At the r2SCAN level, InAs (F-43m, #216) (pure shear stress on the (001) plane in the [110] direction) shows a separation of the indium–arsenic neighbours most extended by the load when sheared to 17.5% strain of 2.744 Å, a separation of the indium–arsenic neighbours most extended by the load when sheared to 21% strain of 2.769 Å, a separation of the indium–arsenic neighbours most extended by the load when sheared to 24.5% strain of 2.797 Å, a separation of the indium–arsenic neighbours most extended by the load when sheared to 28% strain of 2.831 Å, a separation of the indium–arsenic neighbours most extended by the load when sheared to 31.5% strain of 2.872 Å and a separation of the indium–arsenic neighbours most extended by the load when sheared to 35% strain of 2.917 Å.